{"compound": "SiH3Br(ads) → SiH3(ads) + Br(ads) on HfSi(210)", "method": "non-spin-polarized r2SCAN+rVV10//rev-vdW-DF2 in VASP", "remark": "the same calculation in rev-vdW-DF2 missed its lab check; these minima needn't be the lowest", "E_a,fwd (from the adjacent pre-TS minimum) [eV]": 0.228, "reverse barrier from the local minimum just after the transition state [eV]": 0.106}
{"compound": "the reaction Ti(N(CH3)2)2Cl2* → Ti(CH3NCH2)(N(CH3)2)Cl2* + H* on TiN(100)", "method": "non-spin-polarized r2SCAN+rVV10//rev-vdW-DF2", "remark": "the same calculation in rev-vdW-DF2 missed its lab check; these minima needn't be the lowest", "E_a,fwd (from the adjacent pre-TS minimum) [eV]": 1.844, "reverse barrier from the local minimum just after the transition state [eV]": 0.568}